Simulation summary

* SbAsS3 (103) surface (Pnma): r2SCAN+rVV10 surface energy 0.24 J m⁻²
* BeHg4Se5 (132) surface (I-4): r2SCAN surface energy 0.23 J m⁻²
* Ni3Ta2Ge (11-23) surface (P63/mmc): r2SCAN surface energy 2.60 J m⁻²
* Ba2SiSe4 (10-1) surface (P21/m): r2SCAN+rVV10 surface energy 0.36 J m⁻²
* Fe5Ge (C2/m), (20-1) surface: r2SCAN surface energy 2.16 J m⁻²
* Zr6In2N (Fm-3m), (100) surface: r2SCAN surface energy 1.56 J m⁻²
* ZnNi6Ti (010) surface (Cmmm): r2SCAN surface energy 2.28 J m⁻²
* SnPd5Si (100) surface (P4/mmm): r2SCAN surface energy 1.55 J m⁻²
* In2Mg3Ge3 (201) surface (Pnma): PBEsol surface energy 0.62 J m⁻²
* AgSi15C16 (001) surface (Cm): r2SCAN surface energy 2.25 J m⁻²
* TiZr2O6 (311) surface (Pbcn): r2SCAN surface energy 1.23 J m⁻²
* BiZr (10-12) surface (P63/mmc): r2SCAN surface energy 0.76 J m⁻²